Simulation summary

When Na2CaUSe4 [P2/m] is calculated with r2SCAN+rVV10, the formation energy is -1.7 eV/atom.